When tetragonal Sc₆Sn₂B₃ in I4/mmm is calculated with r²SCAN, the crystal density is 4.32 g/cm^3, the energy above the lowest-energy combination of other phases is 324 meV/atom, the atomisation energy per atom is 4.90 eV/atom and the total density of states (TDOS) at EF is 0.50 per eV per atom.
When RbOH (P21/m) is measured, the density is 3.202 g/cm³ (284 K). We ran r²SCAN on RbOH in Ima2 and found that its crystal density is 3.80 g/cm^3, its energy above the lowest-energy combination of other phases is 32 meV/atom and its atomisation energy per atom is 3.35 eV/atom.
When monoclinic ordered Fe₂As₀.₅P₀.₅ in Pm is calculated with r²SCAN, the crystal density is 7.37 g/cm^3, the energy above the lowest-energy combination of other phases is 70 meV/atom, the atomisation energy per atom is 4.29 eV/atom and the total density of states (TDOS) at EF is 0.41 per eV per atom.
We ran r²SCAN on MgZrAs2 in R-3m and found that its crystal density is 5.29 g/cm^3, its energy above the lowest-energy combination of other phases is 35 meV/atom, its atomisation energy per atom is 4.26 eV/atom and its total density of states (TDOS) at EF is 0.17 per eV per atom.
We ran r²SCAN on trigonal Ir₃TeBr₇ in P3m1 and found that its crystal density is 6.73 g/cm^3, its energy above the lowest-energy combination of other phases is 18 meV/atom and its atomisation energy per atom is 3.38 eV/atom.
As measured, SrSnO3 (Pnma) has a density of 6.434 g/cm³ (perovskite, from unit-cell volume). We ran r²SCAN on orthorhombic SrSnO3 in Pnma and found that its crystal density is 6.37 g/cm^3, its energy above the lowest-energy combination of other phases is -39 meV/atom and its atomisation energy per atom is 5.20 eV/atom.
We ran r²SCAN on tetragonal LaZnPO in P4/nmm and found that its crystal density is 5.75 g/cm^3, its energy above the lowest-energy combination of other phases is -111 meV/atom and its atomisation energy per atom is 5.00 eV/atom.
When monoclinic ordered Na₀.₅Li₀.₅Si in C2/c is calculated with r²SCAN, the crystal density is 1.68 g/cm^3, the energy above the lowest-energy combination of other phases is 31 meV/atom and the atomisation energy per atom is 3.11 eV/atom.